With SevenNet-0 (machine-learned potential), we obtain for ordered Sn0.5Si0.5O2 (space group P21) a softest optical mode frequency at q = 0 (negative if unstable) of 80.80 cm⁻¹.